DFT results

## Ca2Pb3Sn3 in P-4m2, -1.5% biaxial strain in the (001) plane
PBEsol results
ε⊥ (normal to the (001) plane): 1.941 %

## Ga2TeSe, sheet
PBEsol+D3(BJ) results
in-plane ⟨Y2D⟩: 66.08 N/m

## Pt3Pd3Si2 in Pmmm, on the lattice of Pt3Ni3Si2
PBE results
average nearest-neighbor distance: 2.607 Å
mean bond length between the Pd site and its 12 nearest neighbours: 2.633 Å

## BaSrZr2O6 in Amm2, +2.4% uniaxial strain along [001]
r2SCAN results
average electron effective mass: 0.54 m_e